Computed values

[optB88-vdW] InSn [P4/mmm], +2% uniaxial strain along [100] (remark: doubtful: the k-mesh, or the interpolation on it, may be too coarse): volume per atom = 28.2 Å³/atom
[DFT (LDA)] TiMo3Ga2C2 [P3m1]: near-Fermi-level density of states (DOS, window half-width ≈ 0.2 eV) = 0.443 states/eV per atom